Computed values

We ran PBEsol on r²SCAN geometries on the model's 22 Al atoms bonded to five O in the amorphous Al2O3 in a stack of amorphous Al2O3 film between (110)-oriented molybdenum electrodes (remark: atoms' shifts narrowly missed their lab check; one small model of the interface; the stack has a lower, rebuilt form; the shift's zero is unsure by a few tenths of an eV; the frozen core made Al's shifts 12% off in test molecules) and found that its avg. initial-state Al 2p BE shift vs. the mean BE in a-Al2O3, 3–5.5 Å from the metal is -0.02 eV, its Al 2p ΔBE (initial state, min) vs. the a-Al2O3 average at 3–5.5 Å from the metal is -0.47 eV and its highest aluminum 2p core-level binding-energy shift (initial state) from the average over the amorphous Al2O3 region 3 to 5.5 Å from the metal is 0.70 eV.